Q: What does r2SCAN meta-GGA give for Tb2Ti2O5S2 (I4/mmm)?
A: The upper limit of the phonon spectrum is 1027 1/cm, the ωLO,max at Γ is 1027 1/cm, the ⟨ωph⟩ is 312 1/cm, the Debye temp. (from avg. phonon frequency) is 598 K, the maximum phonon gap is 54 1/cm and the E_ZPE is 58.0 meV/atom.

Task: estimate the r²SCAN+U result for calcite-type CrBO₃.
Answer: √⟨u²⟩ per Cartesian component for Cr at 298 K 0.051 Å, √⟨u²⟩ per Cartesian component for B at 298 K 0.061 Å and √⟨u²⟩ per Cartesian component for O at 298 K 0.064 Å

Q: What does r2SCAN meta-GGA give for trigonal Mg₂K₂Si₂O₇ (P3̄1m)?
A: The √⟨u²⟩ per Cartesian component for K at 298 K is 0.092 Å, the √⟨u²⟩ per Cartesian component for Mg at 298 K is 0.072 Å, the √⟨u²⟩ per Cartesian component for Si at 298 K is 0.057 Å and the √⟨u²⟩ per Cartesian component for O at 298 K is 0.075 Å.

Q: What does r²SCAN + SOC give for Ru2B3 (P63/mmc) (remark: The undoped crystal's own electrons and holes change the coefficient by 10 μV/K or more up to 10²¹ per cm³ at 300 K, up to 10²¹ at 600 K and up to 10²¹ at 900 K, and the second set's often at heavier doping and lower temperature too. Those values hang on the overlap, and on giving electrons and holes the same relaxation time. r2SCAN can close a real gap)?
A: The electrical conductivity per relaxation time σ/τ of the undoped material at 300 K is 490 ×10¹⁸ per Ω m s, the electrical conductivity per relaxation time σ/τ of the undoped material at 600 K is 490 ×10¹⁸ per Ω m s and the electrical conductivity per relaxation time σ/τ of the undoped material at 900 K is 500 ×10¹⁸ per Ω m s.